Simulation summary

Compound	System	Theory	Remark	Binding energy (positive if bound) relative to 2 separate atoms of interstitial H 4.3 Å into the amorphous SiO2, Fermi level at the VBM of amorphous Al2O3 [eV]
O-deficient site (V_O) with 2 H added, close to the a-Al2O3/a-SiO2 interface	1.7 Å into the amorphous SiO2 from interface 1	r2SCAN meta-GGA	one site in one model; the passivant doesn't stay bonded at the defect; includes a wider rearrangement of the stack; an unsure charge correction; not checked against measurements	-0.72